DFT results

Crystal; Symmetry; Theory; Crystal density [g/cc]; E_hull (compound itself excluded from the hull) [meV/atom]; Cohesive energy Ec [eV per atom]; Density of states at the Fermi energy [per eV per atom]
chromium rhenium boride (Cr3ReB2); Pmc21, #26; r²SCAN; 10.16; 30; 5.32; 0.66